## thermal atomic layer deposition of iridium on Ir(111) from alternating pulses of Ir(hfac)(CO)2 and H2O, doses: 10 Pa for 2 s then 100 Pa for 10 s, with 5 s purges, hfac: hexafluoroacetylacetonate
a mean-field microkinetic model on rev-vdW-DF2 (worse than guessing on published processes) results
remark: this model missed its lab check; the model has no sink for the precursor's carbon, so any that stays limits growth; self-limited growth, with solid C favoured; not yet steady
net Ir growth per cycle (200 °C): 1.1 atoms/nm²